First-principles data

HgGeN2 (Pna2_1) | phonons at Γ and the response to a field (r²SCAN) | ε_static as supplied to AMSET 18.9 | effective PO phonon energy ħω_PO 44 meV
CdBe2Se3 (Fdd2) | phonons at Γ and the response to a field (r²SCAN+rVV10) | ε_static as supplied to AMSET 8.9 | effective PO phonon energy ħω_PO 37 meV
Mg3HgS4 (P-43m) | phonons at Γ and the response to a field (r²SCAN+rVV10) | ε_static as supplied to AMSET 8.4 | effective PO phonon energy ħω_PO 32 meV
hexagonal antiperovskite Ba3BiN, temperature: 600, carriers: holes, doping: 19 | phonons at Γ and the response to a field (r²SCAN+rVV10) | ε_static as supplied to AMSET 32.0 | effective PO phonon energy ħω_PO 22 meV
YMoB4 (Pbam) | phonons at Γ and the response to a field (r²SCAN) | ε_static as supplied to AMSET 35.9 | effective PO phonon energy ħω_PO 31 meV
ScNbPd2Sn2 (R3m) | phonons at Γ and the response to a field (r²SCAN) | ε_static as supplied to AMSET 25.2 | effective PO phonon energy ħω_PO 28 meV
orthorhombic ZnSiN2 (Pna21) | phonons at Γ and the response to a field (r²SCAN) | ε_static as supplied to AMSET 9.4 | effective PO phonon energy ħω_PO 89 meV
Ca2GeO4 (Pnma) | phonons at Γ and the response to a field (r²SCAN) | ε_static as supplied to AMSET 7.8 | effective PO phonon energy ħω_PO 64 meV